ωB97M-V//r²SCAN+rVV10 gives the reaction Ru(tmm)(CO)3 → RuC7H6O3* (in which its C bonds to the surface's O; Ru(tmm)(CO)3 = tricarbonyl(trimethylenemethane)ruthenium) on bare amorphous HfO2 (1.19 nm² cell) (remark: not checked against measurements; one patch of a glass that a learned potential made) a ΔE$_{r}$ for forming the adsorbed products from the non-interacting reactants of -1.36 eV.